Simulation summary

[HSE06 hybrid DFT] molybdenum aluminum carbide Mo2AlC in R3m, #160: computed band gap Eg = 0.00 eV
[PET-OMat-S (machine-learned potential)] Li2HfZr3N6 in Cm: K0 = 129 GPa
[PET-OMat-S (machine-learned potential)] InAg3LiBa2Ge3 in P-4m2, #115: K0 = 47 GPa
[vdW-DF3-opt2] intermetallic MgPd3Au3 in P63/m, #176, (10-10) surface, thickness t = 12.8 Å: N(E) within ~0.2 eV of EF = 0.314 states/eV per atom
[DFT (PBEsol)] intermetallic Ta2VW3 in P4/mmm, #123: N(E) within ~0.2 eV of EF = 0.763 states/eV per atom, G_Hill = 70.87 GPa, E_Hill = 195.0 GPa, elastic constant C11 = 376.9 GPa, elastic constant C12 = 199.7 GPa, elastic constant C13 = 203.3 GPa
[DFT (PBEsol)] intermetallic Co6Al5Ga3 in Pm, #6: E_form = -0.44 eV atom⁻¹
[AM05] intermetallic TiIrCoAl in F-43m, #216, nickel substituting for iridium, sublattice concentration 1/8: N(E) within ~0.4 eV of EF = 0.605 states/eV per atom, spin polarisation of the electronic states near the Fermi level = 21.06 %, net μ_spin per cell = 6.332 Bohr magnetons, largest atomic spin magnetic moment = 0.944 Bohr magnetons
[SevenNet-0 (machine-learned potential)] Ta3V2Mo3 in Immm, (010) surface, 4.5 Å film: surface formation energy = 2.40 J/m^2
[DFT (PBEsol)] corundum-type In2O3 in R-3c, #167, beryllium substituting for indium, sublattice concentration 1/12: substitution energy E_sub = 1.42 eV
[DFT-LDA] intermetallic Ba3Pd3Cu in C2/m, #12, (001) surface, thickness t = 14.9 Å (remark: doubtful: it includes the strain energy of another functional's geometry): surface formation energy = 0.87 J/m^2
[r2SCAN meta-GGA] potassium gadolinium sulfide KGdS2 in R-3m, #166, neutral gadolinium vacancy, 28-atom host supercell (remark: doubtful: the run may have ended in a false, metastable or unconverged electronic or spin state): net μ_spin per cell = 44.85 Bohr magnetons
[LAK] intermetallic Y2IrNi3 in R-3m, #166, neutral iridium vacancy, 24-atom host supercell: N(E) within ~0.4 eV of EF = 0.749 states/eV per atom